Simulation summary

Calculations on MoCl5 adsorbed on a full inhibitor layer of (dimethylamino)trimethylsilane (bound by SiMe3(NMe2) → SiC5H14N* + ½ H2; 2.0 per nm²), less one molecule per cell, on bare cobalt(0001) (supercell area of 1.47 nm²) with r2SCAN+rVV10 yield a shortest distance from the molecule's Cl to the surface's Co of 2.35 Å, a shortest distance from the molecule's Mo to the surface's Co of 2.40 Å, a height of the precursor's Mo above the undisturbed layer's top heavy atom of -3.1 Å and a net Bader charge of the adsorbed molecule of -1.61 e.